Compound & Case & Functional & Remark & net Bader charge of the molybdenum atom in the ground state [e] & Bader charge on Mo in the core-hole state, including the charge of the hole [e] & Initial-state ΔBE(Mo 3d5/2) range across like atoms (max − min) [eV] \\
\hline
clean Mo(110) & surface Mo atom (bonded to 10 Mo, and to N of the adsorbate; 0.1 Å above the adsorbate-free surface's top heavy atom; one of 3 alike) beside the adsorbed product of the step NMe2* → NMe* + CH3* (earlier: NMe2 is adsorbed alone), coverage = 0.89/nm2 & r²SCAN on r²SCAN+rVV10 geometries & the product may have lower forms & 0.28 & -0.17 & 0.15 \\